- c-Si, point defect Ir_i, charge 0, spin 1/2, about Cs symmetry, nucleus: Si with 4 Si at 2.33 to 2.52 Å and 1 Ir at 2.44 Å, 3.96 Å from the atom with the most spin, mean of 2 alike: r2SCAN on HSE06 geometries N↑ − N↓ in the atom's Voronoi cell 0.025 electrons